## amorphous phase of In-Ga-Zn-O with 2:1:3 cation stoichiometry, O atom (bonded to 1 In, 1 Ga and 1 Zn; 2.93 Å from the defect) at interstitial H (charge -1; as H on metal; nearest metals Zn at 1.6 Å, Zn at 1.7 Å, Ga at 2.5 Å, Zn at 2.5 Å and Ga at 3.0 Å)
HSE06 on r²SCAN geometries results
remark: such values missed their lab check; a learned potential made the glass; usually not the lowest form at this charge
oxygen-17 quadrupolar coupling C_Q: -6.22 MHz

## interstitial O near the interface of SiO2 on Si(110), 4.8 Å into the amorphous SiO2 from interface 1, bonded to 2 Si at charge 0, bonded to 2 Si at charge -2
TASK results
remark: one site in one model; one charge is only metastable; the defect moves or rebonds away from this site; not converged with the cell's size; its depth differs with its charge; the same calculation in HSE06 missed its lab check
E_t − E_v (0/-2), Si: -0.39 eV
E_t − E_v (-1/-2), Si: -1.24 eV

## amorphous phase of In-Ga-Zn-O with 5:1:3 cation stoichiometry, O atom (bonded to 2 In and 2 Zn; 3.46 Å from the defect) at an O vacancy (charge +2; the missing O was bonded to 1 In, 1 Ga and 1 Zn; nearest metals Ga at 1.8 Å, Zn at 2.1 Å, In at 2.4 Å, Zn at 3.3 Å and In at 3.4 Å)
r²SCAN results
remark: such values missed their lab check; a learned potential made the glass
oxygen-17 quadrupolar coupling C_Q: 1.49 MHz
asymmetry parameter of the nuclear quadrupole interaction: 0.87

## wurtzite aluminum nitride (P63mc), hafnium-vacancy pair (HfAl–VN), ground-state configuration in each charge state
HSE06 results
remark: not checked against measurements
ΔV_rel (q = +1, E_F = E_V): 5.4 Å³
V_rel (q = +1, E_F = CBM): 12.4 Å³
dΔE_f/dε for (001) in-plane biaxial strain (positive in tension), q = +1, ε_F = 0 at the VBM: -85 meV/%
strain derivative of the defect formation energy for uniaxial stress along [100] (tensile strain positive), charge state +1, E_F at the VBM, minimum over defect orientations: -72 meV/%
strain coefficient of the formation energy (tension positive) for uniaxial loading along [100] with free lateral relaxation, most positive over orientations, charge +1, Fermi level at E_V: -9 meV/%

## added Rh atom in a-GeS2, charge state +2, E_F at midgap, averaged over the lowest-energy site of each cell
r²SCAN results
remark: not checked against measurements; a learned potential made the glass; the guest binds to a flaw of the glass in some cells; an electronic state is unsure; charge or spin leaves the guest in some cells; the glass settled further in some cells
E_sol vs. bulk Rh: 1.42 eV
solution energy relative to a free rhodium atom: -3.98 eV

## triclinic ordered GeSe0.25S0.75 (P-1), oxygen in an interstitial position (O_i), ordered phase of the alloy
r²SCAN+rVV10 with HSE06 band edges results
remark: a lower state may be missing
E_ZPL (electron capture, initial charge -1): 0.96 eV
Franck–Condon shift for electron capture at charge -1: 0.79 eV

## zinc-blende GaP (F-43m), Ge on P's site, net spin 1 μB at charge 0 and 0 μB at charge -1
DD-r²SCAN results
remark: from an extrapolated curve; such values missed their lab check
Franck–Condon relaxation energy in charge state 0 after a vertical transition from charge state -1: 0.12 eV
mean number of phonons emitted (Huang–Rhys factor) on relaxing in charge state 0 from the charge -1 geometry: 5.9

## the gas-phase dissociative electron attachment e⁻ + NbF5(NHMe2) → NbF5⁻ + HNMe2
ωB97M-V//ωB97X-D3(BJ) results
remark: not checked against measurements
minimum energy thermochemically required for the reaction at 0 K: -0.56 eV